| formula | symmetry | case | functional | remark | energy of defect formation with the Fermi level at the gap centre [eV] |
|---|---|---|---|---|---|
| Mg3CaSiN4 | I41/a | Mn-for-Mg substitution, site 16f at 0.02 0.09 0.06, in the growth that favours it most | r2SCAN with HSE06 band edges | - | 0.53 |
| SrTiO3 | Imma | Al on Ti's site, in the growth that favours it most | r2SCAN with HSE06 band edges | By its imaginary polar vibration the perfect crystal would distort at 0 K, and these numbers are for the undistorted form | -0.08 |
| BaPF7 | P-1 | O-for-F substitution, site 2i at 0.4 0.69 0.25, in the growth that favours it most | r2SCAN with HSE06 band edges | - | 0.88 |
| Al17O21N3 | P1 | S on N's site, site 1a at 0.48 0.24 0.51, in the growth that favours it most | r2SCAN with HSE06 band edges | further charges may be stable | 1.45 |
| columbite-type tin dioxide | - | Hf-for-Sn substitution, in the growth that favours it most | r2SCAN with HSE06 band edges | - | 0.23 |
| magnesium orthotellurate | R-3 | Mn-for-Mg substitution, in the growth that favours it most | r2SCAN with HSE06 band edges | - | 0.55 |
| TiHfBa2O6 | P4mm | Hf on the Ti site, in the growth that favours it most | r2SCAN with HSE06 band edges | - | 0.23 |
| calcium carbide | I4/mmm | Al-for-C substitution, in the growth that favours it most | r2SCAN with HSE06 band edges | further charges may be stable | -1.07 |